- cubic cadmium sulfide (110) with a cubic beryllium telluride (110) overlayer: r2SCAN+rVV10 with HSE06 band edges valence band lineup (BeTe measured from CdS) 1.22 eV, conduction band lineup (BeTe measured from CdS) 1.50 eV
- HfNF (C222_1): DFT-r2SCAN mass density 8.96 g cm⁻³, energy above the lowest-energy combination of other phases -54 meV per atom, E_coh per atom 6.89 eV/atom